DFT results

r2SCAN+rVV10 gives initially bare Ru(0001), after adsorbing 15.9 N per nm² (0.76 nm² cell) (remark: a rebuilt layer, which a real surface needn't reach) a broken back-bond count per simulation cell of 15.
r2SCAN+rVV10 gives initially bare anatase TiO2(101), after replacing 5.2 O per nm² by 2 Cl each (1.16 nm² cell) a broken back-bond count per simulation cell of 0.0.
r2SCAN+rVV10 predicts that an initially adsorbate-free β-Ga2O3(010) surface in a rearranged configuration, with O atoms replaced at an areal density of 10.2 nm⁻², each by 2 F (1.37 nm² cell) (remark: a rebuilt layer, which a real surface needn't reach) has a broken back-bond count per simulation cell of 7.
r2SCAN+rVV10 predicts that initially bare Si0.5Ge0.5(100), with buckled dimers (p(2×2)), after adsorbing 8.2 Br per nm² (1.23 nm² cell) (remark: a rebuilt layer, which a real surface needn't reach; one random arrangement of the alloy) has a broken back-bond count per simulation cell of 6.
r2SCAN+rVV10 gives AlN(10-10), with one F on each top Al and one H on each top N, after adsorbing 4.3 HF per nm² (0.93 nm² cell) (remark: a rebuilt layer, which a real surface needn't reach) a broken back-bond count per simulation cell of 4.
r2SCAN+rVV10 gives Si(111), with one H on each top Si atom, after replacing 2.6 H per nm² by I (1.15 nm² cell) a broken back-bond count per simulation cell of 0.0.
r2SCAN+rVV10 predicts that the clean Al(110) surface after uptake of 4.4 H atoms/nm² (0.90 nm² cell) (remark: a rebuilt layer, which a real surface needn't reach) has a broken back-bond count per simulation cell of 6.
r2SCAN+rVV10 gives hydroxylated m-HfO2(001) (7.6 bridging OH nm⁻²) after exchange of 3.8 OH nm⁻² for Br (1.05 nm² cell) a broken back-bond count per simulation cell of 0.0.
r2SCAN+rVV10 predicts that hydroxylated m-ZrO2(-111) (4.5 bridging OH/nm²) after adsorption of 6.0 HCl/nm² (1.33 nm² cell) (remark: a rebuilt layer, which a real surface needn't reach) has a broken back-bond count per simulation cell of 6.
r2SCAN+rVV10 gives initially bare bixbyite-type In2O3(111) after O → 2 F exchange at 1.7 O sites per nm² (1.78 nm² cell) a broken back-bond count per simulation cell of 0.0.
r2SCAN+rVV10 predicts that initially clean TiN(100) with 11.2 nm⁻² of N replaced, each by 2 O (0.71 nm² cell) (remark: a rebuilt layer, which a real surface needn't reach) has a broken back-bond count per simulation cell of 6.
r2SCAN+rVV10 gives F-covered GaN(10-10) at a coverage of 6.1 F atoms/nm², starting from the clean surface (0.99 nm² cell) (remark: a rebuilt layer, which a real surface needn't reach) a broken back-bond count per simulation cell of 6.
r2SCAN+rVV10 gives α-cristobalite SiO2(101) with 4.9 F per nm², after adsorbing 3.7 HF per nm² (1.63 nm² cell) (remark: a rebuilt layer, which a real surface needn't reach) a broken back-bond count per simulation cell of 6.
r2SCAN+rVV10 predicts that O-adsorbed Ge(100) (θ = 0.8 O/nm², clean starting surface: p(2×2), buckled dimers) (1.28 nm² cell) (remark: a rebuilt layer, which a real surface needn't reach) has a broken back-bond count per simulation cell of 1.
r2SCAN+rVV10 predicts that initially bare wurtzite ZnO(10-10) with 6.0 × 10¹⁴ O cm⁻² each replaced by 2 F (1.34 nm² cell) has a broken back-bond count per simulation cell of 0.0.
r2SCAN+rVV10 predicts that initially bare Ag(111), after adsorbing 13.9 Cl per nm² (0.86 nm² cell) (remark: a rebuilt layer, which a real surface needn't reach) has a broken back-bond count per simulation cell of 48.